freestanding Hf0.5Zr0.5O2 membrane with (001) faces and 6 cation layers, derived from the polar oIII polymorph (Pca2_1), polar axis c, Hf and Zr in alternate planes, 1×2 cell, with 2 × (OH⁻ added on the positive face and H⁺ added on the negative face), doped with 2 Dy for Hf and 1 O vacancy per 53 Å² cell, dopants in the middle layers
functional: r2SCAN+rVV10
remark: not checked against measurements; includes the doped film's leaving its phase; includes a move of the O vacancy to the surface
ΔE_sol per Dy, C-type Dy2O3 → m-HfO2: -0.215 eV per Dy

M-phase (P21/c) ZrO2 (-111) film with 6 layers of metal ions and vacuum on both sides, bare, doped with 2 Dy for Zr and 1 O vacancy per 44 Å² cell, dopants in the middle layers
functional: r2SCAN+rVV10
remark: not checked against measurements
ΔE_sol per Dy, C-type Dy2O3 → m-ZrO2: 0.680 eV per Dy
doping-induced change in vacuum-level offset (absolute value): 0.39 eV